Within PBEsol, ScRu3Al2 [P-3m1] is found to have a theoretical density of 7.90 g cm⁻³, an energy relative to the most stable decomposition products of 4 meV/atom and a total density of states (TDOS) at EF of 0.82 per eV per atom.
Within r2SCAN, Ca₅Sb₂Te₂ [C2/m] is found to have a theoretical density of 3.50 g cm⁻³, an energy relative to the most stable decomposition products of 154 meV/atom and an energy of cohesion of 3.62 eV atom⁻¹.
CaLa₂PtO₆ [P2₁/c] was studied in r2SCAN, where its theoretical density equals 7.33 g cm⁻³, its energy relative to the most stable decomposition products equals -32 meV/atom and its energy of cohesion equals 6.04 eV atom⁻¹.
Within r2SCAN, ScPO₄ [C222₁] is found to have a theoretical density of 1.80 g cm⁻³, an energy relative to the most stable decomposition products of 154 meV/atom and an energy of cohesion of 6.12 eV atom⁻¹. Measurements on ScPO4 (pretulite, I41/amd) find a density of 3.71 g/cm³ (calculated from X-ray cell).
YAl₃N₄ [Cm] was studied in r2SCAN, where its theoretical density equals 3.84 g cm⁻³, its energy relative to the most stable decomposition products equals 276 meV/atom and its energy of cohesion equals 5.69 eV atom⁻¹.
Within r2SCAN, CaAgGe₂ [Pnma] is found to have a theoretical density of 5.70 g cm⁻³, an energy relative to the most stable decomposition products of 34 meV/atom, an energy of cohesion of 3.56 eV atom⁻¹ and a total density of states (TDOS) at EF of 0.25 per eV per atom.
chalcopyrite MgSnAs₂ was studied in r2SCAN, where its theoretical density equals 4.40 g cm⁻³, its energy relative to the most stable decomposition products equals -40 meV/atom and its energy of cohesion equals 3.09 eV atom⁻¹.
Within r2SCAN, Cs₁₀Mo₆N₁₅ [R-3c] is found to have a theoretical density of 4.90 g cm⁻³, an energy relative to the most stable decomposition products of -61 meV/atom, an energy of cohesion of 4.23 eV atom⁻¹ and a total density of states (TDOS) at EF of 0.20 per eV per atom.
orthorhombic ZnSiN2 [Pna21] was studied in r2SCAN, where its theoretical density equals 4.91 g cm⁻³, its energy relative to the most stable decomposition products equals -206 meV/atom and its energy of cohesion equals 4.90 eV atom⁻¹.
Ni₄TiGeO₈ [F-43m] was studied in r2SCAN+U, where its theoretical density equals 5.62 g cm⁻³ and its energy relative to the most stable decomposition products equals 2 meV/atom.
ordered HgSe₀.₂₅S₀.₇₅ [Pmn2₁] was studied in r2SCAN, where its theoretical density equals 7.54 g cm⁻³, its energy relative to the most stable decomposition products equals 28 meV/atom, its energy of cohesion equals 1.87 eV atom⁻¹ and its total density of states (TDOS) at EF equals 0.00 per eV per atom.
Within r2SCAN, ordered Ga₀.₅Al₀.₅Sb [R3m] is found to have a theoretical density of 4.84 g cm⁻³, an energy relative to the most stable decomposition products of 2 meV/atom and an energy of cohesion of 3.13 eV atom⁻¹.